DFT results

orthorhombic La3AuAg3 [Imm2], (100) surface, 9.3 Å slab by HSE03 => E_vac − EF 3.09 eV
tetragonal TiRu3RhAl3 [P4mm], (110) surface, 10.6 Å slab by r2SCAN => near-Fermi-level density of states (DOS, window half-width ≈ 0.2 eV) 0.728 states/eV per atom
tetragonal Ta3Al2 [P4/mbm], (100) surface, 6.9 Å slab by WC => near-Fermi-level density of states (DOS, window half-width ≈ 0.2 eV) 0.796 states/eV per atom
full-Heusler DyPd2Pb by OFR2 => magnetization M 1.18 Bohr magnetons per atom
orthorhombic SnSiGe2 [Pmc21], neutral vacant Ge site (site 1 of 2), 32-atom simulation cell by HSE06 => largest atomic spin magnetic moment 0.139 μ_B
monoclinic Ta4IrPdNi2Si8 [Cm] by MACE-MPA-0 (machine-learned potential) (remark: doubtful: it relaxed to a cell whose proportions differ from the given one's by over 8%) => formation enthalpy -0.40 eV atom⁻¹
CaZrCu2 [P4/mmm], neutral Cu vacancy, 32-atom cell, from the pure elements by PBEsol => formation enthalpy 0.95 eV
antifluorite Mg2Ge [Fm-3m], (110) surface, 11.2 Å film by PBEsol => surface energy γ 0.86 J/m²